Computed values

We ran r2SCAN on HfTi$_2$Si$_2$ (1 0 0) (space group No. 127) (3.4 Å thick film) and found that its calculated VBM–CBM gap is 0.00 eV.
We ran r2SCAN+D3(BJ) on a 2D form of InGa$_5$Te$_4$S$_2$ (space group No. 8) (2L) and found that its average electron effective mass is 0.32 m_e.
We ran HSE06 on La substituting for Y in YCuSe2 (space group P21/c) (1 in 8) (remark: doubtful: it includes the strain energy of another functional's geometry) and found that its substitution energy E$_{sub}$ is -0.39 eV.
We ran PBEsol on bromine incorporated on the sulfur sublattice (next to 6 Pb) in Pb$_3$Sn$_2$S$_2$Se$_3$ (space group No. 160) (Br doping level: 25%) and found that its calculated HOMO-LUMO energy gap ΔE$_{HL}$ is 0.000 eV.
We ran DD-RSH-CAM on B1 KBr and found that its calculated max. energy gap near E$_F$ is 7.783 eV and its calculated HOMO-LUMO energy gap ΔE$_{HL}$ is 7.783 eV. Experiment gives it a band gap of 7.6 eV.
When K$_2$SrSnCl$_6$ (space group No. 146) is calculated with AM05, the calculated max. energy gap near E$_F$ is 3.837 eV and the calculated HOMO-LUMO energy gap ΔE$_{HL}$ is 3.837 eV.
When CaCuP$_2$ (0 0 1) (space group No. 63) (12.8 Å thick film) is calculated with r2SCAN (remark: doubtful: the cells may differ in a second way, such as a distortion that only some of them made, so their differences needn't come from the stated change), the avg. NN distance r$_{NN}$ is 2.452 Å and the min. internuclear distance is 2.175 Å.
We ran PBEsol on InTaO$_4$ (0 0 1) (space group No. 12) (6.6 Å thick film) and found that its surface formation energy is 1.15 J m-2.